First-principles data

ZrO(NO₃)₂ (zirconium oxynitrate) [P-1]
functional: r2SCAN+rVV10
heat of formation: -1.3 eV atom⁻¹

Ge2B2O7 [C2/m]
functional: r2SCAN meta-GGA
heat of formation: -2.0 eV atom⁻¹